Simulation summary

When a Zn atom (neighbours O at 1.89, 1.93 and 1.99 Å; H at 1.81 Å; nearest metal Zn at 3.01 Å; 1.76 Å from the defect) at an O vacancy holding one H (charge -1; as H on metal; the missing O was bonded to 4 Zn; nearest metals Zn at 1.8 Å, Zn at 1.8 Å, Zn at 2.2 Å, Zn at 2.7 Å and Zn at 3.3 Å) in gallium zinc oxide (amorphous, 1 Ga per 5 Zn) is calculated with HSE06 ΔSCF on r2SCAN geometries (remark: not checked against measurements; a learned potential made the glass; metals trap two of the electrons, and in HSE06 such forms are almost never as stable as charge +1; without the cell's charged background, about 0.2 eV higher per unit of positive charge), the core-electron binding energy shift ΔCEBE of Zn 2p from the Zn mean in the defect-free film is 0.29 eV.

When a Zn atom (with a share of the trapped electrons; neighbours O at 1.94, 2.00 and 2.20 Å; nearest metal In at 2.67 Å; 1.86 Å from the defect) at an O vacancy (charge 0; the missing O was bonded to 2 In, 1 Ga and 1 Zn; nearest metals In at 1.8 Å, Zn at 1.9 Å, Ga at 2.2 Å, In at 2.7 Å and Zn at 3.2 Å) in amorphous InGaZnO4 is calculated with r2SCAN ΔSCF (remark: not checked against measurements; a learned potential made the glass), the core-electron binding energy shift ΔCEBE of Zn 2p from the Zn mean in the defect-free film is -0.09 eV.